* orthorhombic Sb2Se3 [Pnma], Sr on Sb's site, on the 4c site with 6 Se neighbours at a mean 2.95 Å: DD-RSH-CAM nearest-neighbour Sr–Se distance, charge state +1 3.05 Å, off-centre displacement of the Sr atom at charge +1 0.72 Å, nearest-neighbour Sr–Se distance, charge state -1 3.07 Å, off-centre displacement of the Sr atom at charge -1 0.44 Å
* alpha-GeSe [Pnma], Sr on Ge's site: r2SCAN+rVV10 nearest-neighbour Sr–Se distance, charge state 0 3.02 Å, off-centre displacement of the Sr atom at charge 0 0.58 Å